DFT results

Task: estimate the DFT (r2SCAN) result for an In atom (bonded to 5 O at 2.06 to 2.20 Å) in a-InGaZnO4 obtained at a quenching rate of 3 K ps⁻¹ (undefected host, quenched structure no. 3) (remark: such values missed their lab check, which had only other elements; a learned potential made the glass).
Answer: quadrupole coupling C_Q of ¹¹⁵In -255 MHz and field-gradient asymmetry η 0.71